- fluorine incorporated in place of oxygen in an amorphous In-Ga-O network (In-to-Ga ratio of 1 to 5), on a host O site, original nearest neighbours Ga (1.83 Å), Ga (1.85 Å) and In (2.13 Å): HISS (remark: a learned potential made the glass; not checked against measurements; one site in one model) Fermi level, counted upwards from the conduction band minimum, at which the ion takes two electrons and parts into a neutral O vacancy and a distant ion (charge +1) 0.00 eV
- gas-phase abstraction by Cl from Cu(N,N'-dimethylacetamidinate), giving Cu(CH₃NC(CH₃)NCH₂) + HCl, Me-amd: N,N'-dimethylacetamidinate: ωB97M-V//ωB97X-D3(BJ) Eckart tunneling factor at the highest transition state (100 °C) 1, Eckart tunneling factor at the highest transition state (200 °C) 1, Eckart tunneling factor at the highest transition state (300 °C) 1, Eckart tunneling factor at the highest transition state (400 °C) 1
- wurtzite GaN, pair made of an interstitial hydrogen atom and lithium substituting for gallium, charge 0, spin 1/2, about Cs symmetry, nucleus: Li with 4 N at 1.89 to 2.39 Å, 1 H at 1.90 Å and 3 Ga at 2.59 to 2.69 Å, part of the defect, 2.12 Å from the atom with the most spin: DD-PBE0 on HSE06 geometries isotropic ⁷Li hyperfine coupling a -1.22 MHz, axial ⁷Li hyperfine coupling b (A∥ = a + 2b) 3.68 MHz, quadrupole coupling eQVzz/h of ⁷Li 0.43 MHz, net spin on the atom (in its Voronoi cell) 0.031 electrons
- Rh(hfac)(CO)₂ + HCl → RhH(hfac)Cl(CO)₂ (gas phase, oxidative addition), hfac: hexafluoroacetylacetonate: transition-state theory with Eckart tunneling on PBE0-D3(BJ)//ωB97X-D3(BJ) (remark: the same calculation in ωB97M-V missed its lab check on rates; may be far slower at low pressure) log10 of the rate constant in cm³ molecule⁻¹ s⁻¹ (100 °C, high-pressure limit) -25.3, log10 of the rate constant in cm³ molecule⁻¹ s⁻¹ (200 °C, high-pressure limit) -22.7, log10 of the rate constant in cm³ molecule⁻¹ s⁻¹ (300 °C, high-pressure limit) -21.0, log10 of the rate constant in cm³ molecule⁻¹ s⁻¹ (400 °C, high-pressure limit) -19.8
- HfO2/SiO2 on Si0.75Ge0.25(001) strained to Si, Si atom (bonded to 1 H at 1.49 Å, 2 Si at 2.35 Å and 1 Ge at 2.40 Å; bonded to the added H; 1.5 Å into the Si0.75Ge0.25 from the Si0.75Ge0.25/SiO2 interface at the channel's upper face) at a Si vacancy with added H (charge -1; 2.6 Å into the Si0.75Ge0.25 from the Si0.75Ge0.25/SiO2 interface at the channel's upper face) in a stack: HSE06 (remark: one small model of the interface; the alloy is an ordered stand-in) intrinsic-atomic-orbital (IAO) charge of Si (ground state) -0.06 e
- adsorbate-free Pd (111) facet, F atom (in F5W; bonded to W; F-W 1.89 Å; one of 4 alike) of the adsorbed product of the step WF6 → WF5* + F*, 0.95 nm⁻² coverage: r2SCAN+rVV10 (remark: the product may have lower forms) height above the adsorbate-free surface's top heavy atom 2.5 Å
- reaction Ti(N(CH3)2)3Cp(NH)* → Ti(N(CH3)2)3(Cp)* + NH* on N/Ti-terminated TiN(100): rev-vdW-DF2 (remark: this method missed its lab check; a much lower path may exist) activation barrier from the adsorbed reactant 1.96 eV
- amorphous indium-zinc oxide (1:1 In:Zn), Zn atom (bonded to 4 O; 3.72 Å from the defect) at an O vacancy holding two H (charge +2; as one H on metal and a hydroxyl; the missing O was bonded to 3 In and 1 Zn; nearest metals Zn at 1.8 Å, In at 2.2 Å, In at 2.3 Å, In at 2.8 Å and In at 3.0 Å): r²SCAN (remark: such values missed their lab check; a learned potential made the glass) quadrupole coupling C_Q of ⁶⁷Zn -26.0 MHz, field-gradient asymmetry η 0.63
- organosilicate glass (SiCOH) with 25% of its bridges as Si-CH₂-Si (Si₃₂C₁₆O₄₈H₃₂ model), reaction Si-C + HBr → Si-Br + H-C of one molecule with one Si-C bond, one typical bond, r = 1.85 Å, θ(Si–C–X) = 110°/110°/111°, nearest neighbors of attacked Si: 2 O and 2 C, of leaving C: 2 H and 2 Si: r2SCAN+rVV10 (remark: the glass is a bond-switching model) zero-point correction to the energy of the molecule beside the bond before it reacts (relative to the free gas and the empty glass) 0.04 eV, zero-point correction to the transition-state energy (relative to the free gas and the empty glass) 0.10 eV, zero-point correction to the reaction energy (from the free gas and the empty glass) 0.16 eV
- antipolar orthorhombic (Pbca) ZrO2 with Se on 6.25% of the anion sites, fully relaxed Zr₃₂O₆₀Se₄ supercell: PBEsol (remark: not checked against measurements) energy relative to the polar Pca21 phase 0.8 meV per formula unit
- amorphous InGaZnO_x (In/Ga/Zn molar ratio 1/4/1), O atom (bonded to 1 In and 2 Ga; 2.26 Å from the defect) at an O vacancy with one H 3.1 Å away (charge -1; as H on metal; the missing O was bonded to 3 Ga; the metals nearest to the vacant site are Ga at 1.6 Å, Ga at 2.3 Å, Ga at 2.6 Å, Ga at 3.0 Å and Zn at 3.2 Å): r²SCAN (remark: not checked against measurements; a learned potential made the glass; it may ionize in a larger cell; metals trap two of the electrons, and in HSE06 such forms are almost never as stable as charge +1; includes a lasting rearrangement of the glass; without the cell's charged background, about 0.2 eV higher per unit of positive charge; with the core hole its sign may differ) initial-state O 1s binding-energy shift (relative to its element's mean in the defect-free film) 0.13 eV, initial-state O 1s binding-energy shift (relative to the same atom without the defect) 0.32 eV
- Pt(CH₃)₂(CO)₂* → Pt(CH₂)(CH₃)(CO)₂* + H* on Si-terminated PtSi(011) (b < a < c) with 15.8 Si nm⁻² preadsorbed, cell cross-section 1.58 nm^2: harmonic transition-state theory on rev-vdW-DF2 (remark: this method missed its lab check on clean surfaces' barriers; the surface itself rearranges; the search may have missed a lower arrangement of the layer; a lower path, on which other bonds change too, may exist; may be too fast, as any rise to the separated fragments isn't counted) log10 of the forward rate constant in s⁻¹ (200 °C) -0.9, log10 of the forward rate constant in s⁻¹ (300 °C) 1.4, log10 of the forward rate constant in s⁻¹ (400 °C) 3.1, log10 of the reaction probability per collision from the gas (300 °C) -7.0
- fluorine-terminated Ge(001)-2×1 surface, reaction H2(g) + F* → H* + HF(g) (exchange with a surface group; the two bonds swap partners) at a surface Ge atom, periodic surface cell, 2.56 nm²: transition-state theory on ωB97M-V//r2SCAN+rVV10 (remark: not checked against measurements) log10 of the rate of crossing the barrier in s⁻¹ (from the gas at 1 Torr, per free site, 300 °C) -9.7, log10 of the rate of crossing the barrier in s⁻¹ (from the gas at 1 Torr, per free site, 400 °C) -7.6, log10 of the rate of crossing the barrier in s⁻¹ (from the gas at 1 Torr, per free site, 500 °C) -6.1
- hydroxylated monoclinic ZrO₂ (1̄11) facet with 4.5 μ-OH groups per nm², O atom (bonded to C, and to Zr of the surface) of intact adsorbed butanal, 0.75 nm⁻² coverage: r2SCAN+rVV10 (remark: a bond of the surface opens) bond length O-C 1.36 Å, bond length O-Zr (to the surface) 2.05 Å, height above the adsorbate-free surface's top heavy atom 0.4 Å
- *AlH(CH₃) → *Al(CH₃) + *H on the Al/Ru-terminated RuAl(110) facet: optB88-vdW//rev-vdW-DF2 (remark: this method puts whole depositions too far uphill) reaction energy (each species adsorbed separately) 0.11 eV
- short-circuited Pt(111)/wurtzite AlN(0001)/Pt(111) capacitor, 8 cation planes thick, fcc Pt strained to fit the film, abrupt single-domain model, with 1/3 N removed for each outermost cation at its top interface, at the bottom electrode: RPBE on r2SCAN+rVV10 geometries (remark: the same calculation in r2SCAN+rVV10 missed its lab check; an electrode reconstructed; includes any change in the interface's bonding) change in the electron barrier on polarization switching (pointing away from the electrode minus toward it) 0.00 eV
- gas-phase dissociative electron attachment e⁻ + NbEtCl4 → NbEtCl3⁻ + Cl: CCSD(T)//ωB97X-D3(BJ) (remark: not checked against measurements; some of this molecule's thresholds have a large triples correction) thermochemical threshold energy at 0 K 1.18 eV
- orthorhombic (Pca2_1) ZrO₂(001) ferroelectric capacitor with Mo(110) electrodes at zero bias, 8 cation planes thick, bcc Mo strained to fit the film, abrupt single-domain model, polarization counted from cubic fluorite, with 1/2 N added for each outermost cation at its top interface, polarized toward the top interface: HSE06 band edges on the r2SCAN+rVV10 line-up (remark: this method missed its lab check) electron barrier (interface that the polarization points away from) 1.78 eV, electron barrier (interface that the polarization points toward) 1.24 eV, hole barrier (interface that the polarization points away from) 3.79 eV, hole barrier (interface that the polarization points toward) 4.33 eV
- tetragonal MoSi₂ [I4/mmm, no. 139], (001) cleavage through a layer of substitutional Sn on Si sites, C11b structure with 2.44 Sn atoms per nm² (equivalently 1 per 4 2D primitive cells), neutral cell, separation between planes 1.33 Å apart, both cleavage faces terminated by Si: r²SCAN (remark: not checked against measurements) change in the relaxed work of separation per Sn atom (its segregation energy from the crystal to the new surface, negative if it embrittles) -2.60 eV, relative change in the relaxed work of separation (from the pure crystal's) -20.7 %, relaxed work of separation (both faces together) 3.91 J/m²
- substitutional In on the As site near the In-terminated InAs(001) surface covered with HfO₂, InAs side of interface 1 (upper cation-terminated (001) face, against HfO₂), 8.2 Å deep, coordinated by 4 In: TASK (remark: one site in one model; one charge is only metastable; includes a wider rearrangement of the stack; not converged with the cell's size; the same calculation in HSE06 missed its lab check) transition level above valence band of InAs (+3/+2) -0.51 eV
- amorphous Ga-Zn oxide (Ga:Zn = 1:5), Zn atom (bonded to 4 O; 3.93 Å from the defect) at interstitial H (charge +1; as a hydroxyl; nearest metals Zn at 2.4 Å, Zn at 2.5 Å, Zn at 2.6 Å, Zn at 2.8 Å and Zn at 2.8 Å): HSE06 on r2SCAN geometries (remark: such values missed their lab check; a learned potential made the glass) quadrupole coupling C_Q of ⁶⁷Zn 22.9 MHz
- amorphous InGaZnO4 (cooled at 270 K/ps), O atom (bonded to 2 In and 1 Zn; 2.84 Å from the defect) at an O vacancy with one H 2.1 Å away (charge -1; as H on metal; the missing O was bonded to 1 Ga and 3 Zn; the metals nearest to the vacant site are Ga at 1.7 Å, Zn at 1.8 Å, Zn at 2.0 Å, Zn at 2.6 Å and Zn at 2.7 Å): r²SCAN (remark: such values missed their lab check; a learned potential made the glass; it may ionize in a larger cell; metals trap two of the electrons, and in HSE06 such forms are almost never as stable as charge +1; includes a lasting rearrangement of the glass) quadrupole coupling C_Q of ¹⁷O 3.58 MHz, field-gradient asymmetry η 0.72
- Si(100)-(2×1), with one NH2 and one H on each dimer, and every NH2 on the same side of the row, band of the wag of NH2 bonded to Si (2 modes per cell) at the reacting site after the step N-H* + HfCl4 → N-HfCl3* + HCl, 1.2 nm² cell: rev-vdW-DF2 (remark: not checked against measurements; the product may have lower forms) infrared intensity (per cell, field normal to the surface) 38 km/mol
- the gas-phase ion-pair formation e⁻ + Cr(CO)5(NH3) → Cr(CO)5⁻ + NH3⁺ + e⁻: B2GP-PLYP-D3(BJ)//ωB97X-D3(BJ) (remark: not checked against measurements; spin-contaminated) thermochemical threshold energy at 0 K 9.67 eV
- W substituting for Al at the Σ5 (310)[001] symmetric tilt grain boundary in θ-CuAl2, boundary loaded with 2.2 solute atoms per nm²: PBEsol + Landauer transport (remark: the same calculation in r2SCAN missed its lab check on pure metals' clean boundaries; may include another fault beside the boundary; may not be converged) specific resistance added to the clean boundary's 0.471 fΩ m², specific resistance 0.919 fΩ m², mean electron reflection probability 46.7 %, Landauer conductance per area 0.5088 ×10¹⁵ S/m²
- Au(111) (clean surface), ordered monolayer of the alcohol C8H18O (R-OH → RO* + ½ H2, R = octyl): rev-vdW-DF2 (remark: not checked against measurements; without the herringbone reconstruction; a small difference, which magnifies errors) reaction energy per added molecule (on going from 3.92 to 4.58 per nm², negative if favourable) -0.2 eV, reaction energy per added molecule (on going from 4.58 to 5.49 per nm², negative if favourable) 0.3 eV
- interstitial O near the Al₂O₃/In₀.₅Ga₀.₅As(001) interface, the In₀.₅Ga₀.₅As being As-terminated, 8.6 Å into the In0.5Ga0.5As from interface 1, the upper As-terminated (001) face of In0.5Ga0.5As against Al2O3, bonded to 1 As + 1 Ga at charge 0, bonded to 2 Ga + 2 In at charge -2, Fermi level at the VBM of In0.5Ga0.5As, against O2 molecules: HSE06 (remark: one site in one model; not checked against measurements) formation energy (charge 0) -1.09 eV
- cubic ZrN [Fm3̄m, no. 225], tensile axis ∥ [111], all other σij = 0: r²SCAN stiffness of the softest long-wavelength acoustic wave (at 15% tensile strain) 61.8 GPa, stiffness of the softest long-wavelength acoustic wave (at 17.5% tensile strain) 37.8 GPa
- hydroxylated monoclinic HfO₂ (001) facet with 7.6 μ-OH groups per nm², Cl atom (in Cl5Si2; bonded to Si; Cl-Si 2.23 Å) of the adsorbed product of the step O-H* + Si2Cl6 → O-Si(SiCl3)Cl2* + HCl (SiCl3 = trichlorosilyl), 0.95 nm⁻² coverage: r2SCAN on r2SCAN+rVV10 geometries (remark: the product may have lower forms) Bader charge of Cl (ground state) -0.76 e, Bader charge of Cl (with the core hole, counting its charge) -0.01 e, adsorbate's gain of Bader electrons with the core hole (which overstates the charge transfer) 0.16
- surface reaction Si₂H₆_ad → SiH₃SiH₂_ad + H_ad on Si-terminated Mo₃Si(110) in the presence of 5.9 coadsorbed I per nm², cell cross-section 1.35 nm^2: RPBE//rev-vdW-DF2 (remark: getting through the layer probably has a higher barrier; it binds differently on the clean surface) energy of the transition state less that on the clean surface, both relative to the gas 1.95 eV
- dried amorphous SiO₂ substrate with exposed, strained silicon sites and 1.4 × 10¹⁴ free OH groups per cm², C atom (bonded to H and 2 C, and to Si of the surface) of intact adsorbed MgCp2, 0.69 nm⁻² coverage: r2SCAN on r2SCAN+rVV10 geometries (remark: one small patch, and a learned potential made the glass; the surface is metastable, as it has a lower form; partly dissociated, with a bond stretched by over 18%; at best metastable, as a reacted form is lower) Bader charge of C (ground state) -0.56 e, Bader charge of C (with the core hole, counting its charge) -1.37 e, adsorbate's gain of Bader electrons with the core hole (which overstates the charge transfer) 0.18
- amorphous indium-gallium oxide (2:1 In:Ga), In atom (bonded to 4 O at 2.05 to 2.08 Å), quenched sample no. 6, free of defects: HSE06 on r2SCAN geometries (remark: such values missed their lab check, which had only other elements; a learned potential made the glass) quadrupole coupling C_Q of ¹¹⁵In 165 MHz